Calculations on a Cl interstitial in As₂Se₃ (arsenic selenide) [C2/m] with DD-RSH-CAM yield a shortest Cl–Se bond length, q = +1 of 2.30 Å and a shortest Cl–Se bond length, q = -1 of 2.74 Å.